Computed values

bare W(110), reaction HfCp(OMe)3 → C8H13HfO3* + H* (by C-H scission; HfCp(OMe)3 = (cyclopentadienyl)trimethoxohafnium) at a full inhibitor layer of butanethiol (bound by BuSH → C4H9* + S* + ½ H2; 2.7 per nm²), less one molecule per cell,, 1.48 nm² cell, gas at 10 Pa by transition-state theory on rev-vdW-DF2//r²SCAN+rVV10 (remark: not checked against measurements; assumes that the H is carried off; with estimated vibrations) => log10 of the net rate per site in s⁻¹ at 150 °C, ignoring competing reactions 4.1, log10 of the net rate per site in s⁻¹ at 250 °C, ignoring competing reactions 2.5, log10 of the net rate per site in s⁻¹ at 350 °C, ignoring competing reactions 0.9
dissociation of adsorbed HN(CH3)2 into N(CH3)2* and H* on Si-terminated Mo5Si3(110) by rev-vdW-DF2 => d(N–H) at the transition state for the bond being cleaved 1.49 Å, transition-state imaginary-mode wavenumber with immobile slab atoms, sign dropped 1171 cm-1, net Bader charge of the adsorbate at the transition state -0.63 e, ZPE(TS) − ZPE(reactant state) -0.21 eV
amorphous SiOₓ (x = 1.5) containing one interstitial La atom, charge state +1, EF at midgap, averaged over the lowest-energy site of each cell by PBEsol on r²SCAN geometries (remark: not checked against measurements; the glass is a bond-switching model) => dissolution energy relative to bulk La -0.53 eV, solution energy relative to a free La atom -5.27 eV
the reaction Mo(N(CH3)2)4* → Mo(N(CH3)2)3* + N(CH3)2* on Mo(110) precovered with 24.0 B per nm², 1.75 nm² cell by RPBE//rev-vdW-DF2 (remark: the saddle has no imaginary mode on a rigid slab; the surface itself rearranges; the search may have missed a lower arrangement of the layer; the clean surface's value is doubtful; the top lies below the separated reactants or products) => transition-state energy relative to that on the clean surface, both referenced to the gas phase -0.53 eV
the reaction COOH* → CO* + OH* on Al/Co-terminated CoAl(110) by r²SCAN+rVV10//rev-vdW-DF2 (remark: the same calculation in rev-vdW-DF2 missed its lab check; the slab's lower magnetic state isn't used) => energy barrier for the surface reaction from the adsorbed initial state 0.61 eV
CHF3 on the fully Si–H terminated Si(111) surface, molecular adsorption, coverage 0.87 nm⁻² by r²SCAN+rVV10 => smallest interatomic distance between non-bonded adsorbate C and surface H atoms 2.90 Å, maximum change in C–F bond length upon adsorption 0.003 Å, maximum change in C–H bond length upon adsorption 0.001 Å
the aqueous conversion of [WO2(C4H4O6)(OH)]⁻ (distorted octahedral, singlet, ligand bound by 1 alcohol O and 2 carboxyl O, protonated at alcohol O and carboxyl O) to [WO2(C4H4O6)(OH)]⁻ (trigonal bipyramidal, singlet, ligand bound by 1 alcohol O and 1 carboxyl O, protonated at alcohol O and carboxyl O), ligand, in any protonation state: L-tartrate by r²SCAN-D4/SMD//B3LYP-D4 with no outer waters (remark: not checked against measurements) => ΔG⦵ at 25 °C 3.3 kJ mol⁻¹
clean (0001) surface of ruthenium, reaction Hf(NMe2)4 → Hf(NMe2)3* + NMe2* (Hf(NMe2)4 = tetrakis(dimethylamido)hafnium) at a full inhibitor layer of 3-hexyne (bound by hexyne → C6H9* + ½ H2; 3.2 per nm²), less one molecule per cell,, at a gas pressure of 10 Pa, in a 1.57 nm² simulation cell by transition-state theory on rev-vdW-DF2//r²SCAN+rVV10 (remark: not checked against measurements; from a constrained structure, not a true saddle; the final products' energy is unknown; with estimated vibrations) => log10 of the net rate per site in s⁻¹ at 150 °C, ignoring competing reactions -25.6, log10 of the net rate per site in s⁻¹ at 250 °C, ignoring competing reactions -22.0, log10 of the net rate per site in s⁻¹ at 350 °C, ignoring competing reactions -19.5
TaCl5 adsorbed on bare CoSi2(111), ending in a Si-Co-Si trilayer, coverage 0.91 per nm², intact by r²SCAN+rVV10 (remark: at best metastable, as a reacted form is lower in r2SCAN+rVV10) => shortest bond length between an Ta atom of the adsorbate and an Si atom of the surface 3.13 Å, shortest bond length between an Ta atom of the adsorbate and an Co atom of the surface 2.58 Å, shortest bond length between an Cl atom of the adsorbate and an Si atom of the surface 2.21 Å, maximum change in Ta–Cl bond length upon adsorption 0.346 Å
wet-etch step in which aqueous F⁻ breaks the Ge-Si bond of the SiGe cluster model Ge(SiH3)(OH)2-SiH3, 1 further explicit water, etchant at 1 mol/L, an alternative to the lowest path found, associative path by LC-ωPBE-D3(BJ)/SMD//B3LYP-D4 (remark: this method missed its lab check; with so few waters the separated reactants lie too high, so the etchant seems too reactive; ωB97M-V's barriers for Ge and SiGe are far above those from measured etch rates) => largest free energy barrier at 25 °C measured from the reactants or any preceding minimum 109.6 kJ mol⁻¹
amorphous indium zinc oxide with an atomic In:Zn ratio of 5:1, In atom (bonded to 5 O; 3.77 Å from the defect) at an O vacancy (charge +2; the missing O was bonded to 4 In and 1 Zn; nearest metals Zn at 2.2 Å, In at 2.5 Å, In at 2.6 Å, In at 2.7 Å and In at 2.8 Å) by r2SCAN (remark: such values missed their lab check, which had only other elements; a learned potential made the glass) => C_Q(¹¹⁵In) -307 MHz, quadrupolar asymmetry 0.84
polar orthorhombic HfO2 (space group 29) with cation-site Mg at 3.12% and compensating O vacancies on 1.56% of the O sublattice, film orientation (001), +1% biaxial strain, single quasi-random Hf31MgO63 supercell, lowest unconstrained path located for switching 32 formula units by r2SCAN (remark: not checked against measurements; the path passes a structure below both polar states) => polarization reversal barrier 34.7 meV per formula unit